Computed values

According to PBE, a free-standing 2D crystal of ordered In0.75Ga0.25S (remark: doubtful) has an ionization energy of 6.26 eV.
At the PBEsol level, monoclinic Ga2GeSiO7(010) [Cm, no. 8] (8.2 Å slab) shows an ionization energy of 7.76 eV.
According to PBE+D3(BJ), orthorhombic ordered Sn0.5Ge0.5O2(010) [Cmmm, no. 65] (13.1 Å slab) has an ionization energy of 7.41 eV.
According to PBEsol, rhombohedral ordered Hf0.5Ti0.5CoSb(11-20) [R3m, no. 160] (4.2 Å slab) has an ionization energy of 4.10 eV.
At the PW91 level, orthorhombic TiGeO4(010) [Cmmm, no. 65] (9.6 Å slab) shows an ionization energy of 7.47 eV.
At the PBEsol+D3 level, the (110) surface of AlSb [F-43m] (8.7 Å film) shows an ionization energy of 4.88 eV. As measured, it has an ionisation energy of 5.15 eV (single crystal, (110) face, photoelectric threshold).
At the PBEsol level, h-BN-type MgO(0001) (8.5 Å slab) shows an ionization energy of 5.61 eV. Measurements on MgO (Fm-3m) find an ionisation energy of 9.1 eV (UPS).
At the PBEsol level, trigonal InGaNAs(11-20) [P3m1, no. 156] (7.5 Å slab) shows an ionization energy of 5.09 eV.
According to r2SCAN, orthorhombic CsO3Cl(100) [Pmn2_1, no. 31] (9.8 Å slab) has an ionization energy of 6.54 eV.
At the HSE06@PBE level, tetragonal LaSi2TaO8(100) [I-4m2, no. 119] (10.3 Å slab) shows an ionization energy of 8.16 eV.
According to r2SCAN, trigonal Pr2O3(0001) [P-3m1, no. 164] (5.9 Å slab) has an ionization energy of 3.76 eV.
At the PBEsol level, the (001) surface of HfO2 [Pbca] (5.1 Å film) shows an ionization energy of 7.03 eV.
At the PBE level, trigonal In3AlGa2N6(10-10) [P31m, no. 157] (10.1 Å slab) shows an ionization energy of 5.38 eV.
According to rev-vdW-DF2, a free-standing 2D crystal of rhombohedral ordered GaTe0.5Se0.5 [R3m, no. 160] (1 layer thick) (remark: doubtful) has an ionization energy of 5.28 eV.
At the RPBE level, a neutral Ge-on-Te antisite in a sheet of GaGeTe (24-atom cell) (remark: doubtful) shows an ionization energy of 4.77 eV.
At the r2SCAN level, the (110) surface of beta-cristobalite SiO2 [I-42d] (7.1 Å film) shows an ionization energy of 8.33 eV. In experiments on SiO2 (amorphous), the ionisation energy is 9.4 eV.
According to rVV10, a free-standing 2D crystal of PbFCl-type BiOBr (3-layer slab) has an ionization energy of 7.28 eV. Measurements on BiOBr (P4/nmm) find an ionisation energy of 5.94 eV (as-prepared powder, UPS).
According to PBEsol+D3(BJ), rhombohedral ordered Zn0.5Hg0.5Te(11-20) [R3m, no. 160] (6.8 Å slab) has an ionization energy of 5.14 eV.
At the revTPSS level, orthorhombic ordered Sc0.5Ga0.5N(010) [Pmmn, no. 59] (4.5 Å slab) shows an ionization energy of 4.02 eV.
According to LDA, a free-standing 2D crystal of 1T-HfSe2 (4-layer slab) has an ionization energy of 5.54 eV.
According to LDA, orthorhombic ordered Cd0.5Zn0.5S0.5Se0.5(010) [Pmc2_1, no. 26] (7.0 Å slab) has an ionization energy of 6.06 eV.
At the PBEsol level, CuPt-ordered GaP0.5As0.5(11-20) (9.7 Å slab) shows an ionization energy of 5.11 eV.
At the PBE+D3(BJ) level, a free-standing 2D crystal of rhombohedral PbZnSe2 [R3m, no. 160] (1 layer thick) shows an ionization energy of 5.97 eV.
At the PBE+D3(BJ) level, a free-standing 2D crystal of rhombohedral ordered InTe0.5Se0.5 [R3m, no. 160] (3-layer slab) (remark: doubtful) shows an ionization energy of 5.34 eV.